We ran r²SCAN with a full core hole on an O atom (neighbours Ga at 1.91 Å (which has 4 O), Ga at 1.92 Å (4 O), Ga at 1.97 Å (5 O), Zn at 2.06 Å (6 O)) in InGaZnO$_4$ in the amorphous state (quenched sample no. 2, free of defects, convolved with a 1 eV broadening function, energies calibrated on the observed peak of ZnO) (remark: not checked against measurements; a learned potential made the glass) and found that its maximum cross-section σ$_{max}$ of the 1st of 2 O K-edge absorption peaks is 1.13 Mb and its absolute height of the 2nd of 2 peaks in the oxygen K-edge absorption spectrum is 0.84 Mb.